Relaxed structures from a DFT study of interstitial Ni in SiC (P63mc); 4H polytype

They can include metastable forms, forms that only their symmetry keeps from distorting, and reference structures, such as a clean host or a free molecule. Many lattices were held, and may come from another functional. Learned potentials proposed many of the starting structures, and made any amorphous part.

A supercell with the defect (80 C, 1 Ni and 80 Si atoms), relaxed in r2SCAN:
161
Lattice="-6.1558 10.6622 0 7.6948 -2.6655 -10.0772 -12.3116 -5.3311 0" pbc="T T T"
Si -4.619 -2.659 -10.074
Si -1.535 -2.656 -10.074
Si 4.606 -2.667 -10.075
Si -6.15 -0.006 -10.074
Si -3.077 0 -10.076
Si -4.606 2.665 -10.073
Si -0.007 5.322 -10.075
Ni -9.239 3.554 -8.799
C -6.176 -5.32 -8.193
C -3.074 -5.238 -8.155
C -7.695 -2.665 -8.19
C -4.62 -2.656 -8.186
C -1.536 -2.651 -8.187
C 1.536 -2.661 -8.189
C 4.601 -2.668 -8.188
C -9.234 -0.021 -8.193
C -6.148 -0.006 -8.186
C -3.077 0.001 -8.188
C 0.001 0.005 -8.191
C 3.074 0.002 -8.191
C -10.856 2.617 -8.156
C -7.613 2.624 -8.155
C -4.603 2.664 -8.185
C -1.536 2.662 -8.189
C 1.539 2.664 -8.191
C -6.136 5.344 -8.19
C -3.076 5.33 -8.188
C -0.01 5.32 -8.188
Si -6.158 -3.546 -7.558
Si 0 -3.542 -7.557
Si -7.689 -0.893 -7.558
Si -4.616 -0.888 -7.556
Si -1.537 -0.881 -7.559
Si 1.537 -0.885 -7.561
Si 4.606 -0.891 -7.56
Si -3.071 1.775 -7.557
Si 0.001 1.778 -7.561
Si 3.078 1.778 -7.561
Si -4.608 4.44 -7.556
Si -1.542 4.436 -7.558
Si 1.532 4.437 -7.56
Si -3.087 7.108 -7.558
Si -4.675 -6.187 -7.51
Si -3.078 -3.525 -7.547
Si -9.235 1.712 -7.51
Si -6.131 1.765 -7.546
Si -7.638 4.477 -7.509
Si -0.029 7.092 -7.549
C -7.695 -6.221 -5.666
C -9.234 -3.553 -5.668
C -6.156 -3.553 -5.662
C -3.08 -3.541 -5.655
C -10.775 -0.885 -5.666
C -7.695 -0.886 -5.662
C -4.618 -0.888 -5.661
C -1.541 -0.886 -5.667
C 1.537 -0.888 -5.668
C -12.325 1.771 -5.657
C -6.146 1.772 -5.654
C -3.076 1.776 -5.663
C 0 1.779 -5.667
C -4.618 4.442 -5.66
C -1.542 4.441 -5.663
C -6.159 7.11 -5.662
C -3.083 7.108 -5.663
C -9.235 1.774 -5.64
C -10.777 4.445 -5.64
C -7.691 4.446 -5.638
Si -6.162 -5.328 -5.03
Si -7.695 -2.664 -5.043
Si -4.618 -2.661 -5.034
Si -1.54 -2.661 -5.038
Si -9.234 -0.005 -5.03
Si -6.154 -0.001 -5.034
Si -3.079 0 -5.04
Si -0.003 0.001 -5.048
Si 3.08 -0.001 -5.047
Si -10.782 2.661 -5.036
Si -7.687 2.663 -5.034
Si -4.613 2.664 -5.035
Si -1.539 2.665 -5.043
Si 1.539 2.67 -5.047
Si -9.234 5.341 -5.035
Si -6.15 5.335 -5.028
Si -3.079 5.331 -5.038
Si -0.004 5.33 -5.038
Si -4.619 7.998 -5.043
Si -1.543 7.995 -5.038
C -9.23 -5.333 -3.164
C -10.772 -2.661 -3.164
C -7.693 -2.665 -3.155
C -12.312 0 -3.151
C -3.081 -0.001 -3.153
C -0.005 -0.003 -3.164
C -13.851 2.665 -3.151
C -1.541 2.666 -3.156
C -7.696 7.996 -3.151
C -4.617 7.995 -3.156
C -4.619 -2.665 -3.146
C -9.234 0 -3.147
C -6.157 -0.002 -3.147
C -10.775 2.664 -3.147
C -7.693 2.665 -3.147
C -4.615 2.666 -3.147
C -12.312 5.331 -3.147
C -9.234 5.332 -3.147
C -6.153 5.333 -3.144
C -3.077 5.331 -3.15
Si -10.773 -4.443 -2.552
Si -7.692 -4.44 -2.528
Si -12.314 -1.777 -2.53
Si -9.23 -1.777 -2.527
Si -6.156 -1.777 -2.517
Si -3.078 -1.777 -2.519
Si -13.85 0.888 -2.52
Si -10.773 0.887 -2.517
Si -7.694 0.889 -2.517
Si -4.618 0.888 -2.519
Si -1.543 0.889 -2.531
Si -15.39 3.551 -2.53
Si -12.312 3.553 -2.517
Si -9.234 3.553 -2.52
Si -6.154 3.554 -2.517
Si -3.077 3.554 -2.519
Si -10.771 6.22 -2.517
Si -7.694 6.219 -2.518
Si -4.614 6.22 -2.518
Si -6.156 8.881 -2.53
C -10.771 -4.442 -0.717
C -12.324 -1.765 -0.636
C -9.218 -1.764 -0.634
C -6.155 -1.777 -0.622
C -13.849 0.889 -0.625
C -10.772 0.888 -0.623
C -7.693 0.893 -0.624
C -4.621 0.889 -0.625
C -1.559 0.893 -0.636
C -15.385 3.537 -0.635
C -12.31 3.554 -0.622
C -9.233 3.553 -0.625
C -6.154 3.555 -0.624
C -3.077 3.554 -0.624
C -13.83 6.225 -0.634
C -10.767 6.219 -0.623
C -7.695 6.215 -0.624
C -4.615 6.22 -0.624
C -9.234 8.884 -0.624
C -6.161 8.865 -0.635
Si -7.693 -2.665 0.001
Si -10.772 -2.604 -0.045
Si -6.158 0.001 0
Si -0.055 -0.032 -0.046
Si -7.693 2.668 -0.001
Si -4.617 2.666 -0.001
Si -1.539 2.665 -0.002
Si -15.336 5.301 -0.045
Si -9.232 5.328 0
Si -6.154 5.331 -0.001
Si -3.077 5.331 -0.001
Si -10.773 7.996 0.001
Si -4.616 7.997 -0.002
